Formula	System	Theory	Remark	Energy relative to the polar form [meV per 8-atom cell]
monolayer HfOCl2 in the NbOI2 structure	paraelectric phase, fully relaxed	r2SCAN+rVV10	not checked against measurements; it has no polar well	0.0